According to r2SCAN, Al4NiCo3 (P4/mmm) has a CIELAB lightness of 73, an a* of 1, a b* value of 7 and a C*_ab of 7. According to r2SCAN, Al2Ga3Zn (P-1) has a CIELAB lightness of 94, an a* of -1, a b* value of -2 and a C*_ab of 2. According to r2SCAN, InCu2 (Fd-3m) has a CIELAB lightness of 87, an a* of 1, a b* value of -1 and a C*_ab of 1. According to r2SCAN, Zn2MgY (P63/mmc) has a CIELAB lightness of 80, an a* of -1, a b* value of 4 and a C*_ab of 4. According to r2SCAN, CuRuSc2 (P4/mmm) has a CIELAB lightness of 74, an a* of 0.00, a b* value of 2 and a C*_ab of 2. According to r2SCAN, In2YF4 (I4/mmm) has a CIELAB lightness of 82, an a* of 0.00, a b* value of 1 and a C*_ab of 1. According to r2SCAN, GaAg2Mg3Y3 (P-62m) has a CIELAB lightness of 83, an a* of 0.00, a b* value of 1 and a C*_ab of 1. According to r2SCAN, quaternary Heusler GaCoFeCr has a CIELAB lightness of 82, an a* of -6, a b* value of 13 and a C*_ab of 15. At the r2SCAN level, SnAu7Sr2 (P-4m2) shows a CIELAB lightness of 81, an a* of -2, a b* value of 14 and a C*_ab of 15. According to r2SCAN, MgGa6Sn (Amm2) has a CIELAB lightness of 95, an a* of 0.00, a b* value of 0.00 and a C*_ab of 0.00. At the r2SCAN level, AlGaYLa (Amm2) shows a CIELAB lightness of 75, an a* of 0.00, a b* value of -2 and a C*_ab of 2. At the r2SCAN level, CaCo3Si2 (P6/mmm) shows a CIELAB lightness of 77, an a* of -1, a b* value of 11 and a C*_ab of 11. At the r2SCAN level, Y2PSe (Pmmn) shows a CIELAB lightness of 45, an a* of -7, a b* value of -17 and a C*_ab of 19. According to r2SCAN, gamma′-Ni3Al (Pm-3m) has a CIELAB lightness of 85, an a* of -1, a b* value of 4 and a C*_ab of 4. At the r2SCAN level, GaZnCu2Sr (Imm2) shows a CIELAB lightness of 89, an a* of -1, a b* value of 8 and a C*_ab of 8. According to r2SCAN, AlNb2ZrB8 (P6/mmm) has a CIELAB lightness of 79, an a* of 3, a b* value of 4 and a C*_ab of 5. At the r2SCAN level, SnNi4Y (F-43m) shows a CIELAB lightness of 78, an a* of -3, a b* value of 1 and a C*_ab of 4. According to r2SCAN, Hf2Ga3 (P4/m) has a CIELAB lightness of 77, an a* of 1, a b* value of -1 and a C*_ab of 2. At the r2SCAN level, Zr4C2Te (R-3m) shows a CIELAB lightness of 68, an a* of 6, a b* value of 6 and a C*_ab of 8. According to r2SCAN, AgRhSr2 (P21/m) has a CIELAB lightness of 76, an a* of 0.00, a b* value of 2 and a C*_ab of 2. At the r2SCAN level, Rh4ZrCa2As3 (P-4m2) shows a CIELAB lightness of 74, an a* of 3, a b* value of 0.00 and a C*_ab of 3. At the r2SCAN level, Ga3Ir2RuZr3 (P-62m) shows a CIELAB lightness of 75, an a* of -4, a b* value of -2 and a C*_ab of 4. At the r2SCAN+rVV10 level, Ag2Br4Cl (C2/m) shows a CIELAB lightness of 55, an a* of -2, a b* value of 0.00 and a C*_ab of 2. According to r2SCAN, Sn3Ga4AgBa2 (P-4m2) has a CIELAB lightness of 79, an a* of 0.00, a b* value of -2 and a C*_ab of 2. At the r2SCAN level, SnCuAg2 (F-43m) shows a CIELAB lightness of 83, an a* of -2, a b* value of -1 and a C*_ab of 2. According to r2SCAN, Ti4C3 (R-3m) has a CIELAB lightness of 74, an a* of 3, a b* value of -1 and a C*_ab of 3. At the r2SCAN level, AuPd4Nb5 (P4/mmm) shows a CIELAB lightness of 83, an a* of 2, a b* value of 12 and a C*_ab of 12. At the r2SCAN level, CaNiCuSi2 (I-4m2) shows a CIELAB lightness of 68, an a* of 8, a b* value of 1 and a C*_ab of 8. According to r2SCAN, Zr3AuAl3 (Cmcm) has a CIELAB lightness of 74, an a* of 0.00, a b* value of 3 and a C*_ab of 3. According to r2SCAN+rVV10, La6PSe2S3 (C2/m) has a CIELAB lightness of 44, an a* of 20, a b* value of -12 and a C*_ab of 23. At the r2SCAN level, CuRhCaSi2 (I-4m2) shows a CIELAB lightness of 76, an a* of 7, a b* value of 17 and a C*_ab of 18. At the r2SCAN level, HgPd2Ca2 (Immm) shows a CIELAB lightness of 77, an a* of -1, a b* value of 10 and a C*_ab of 10.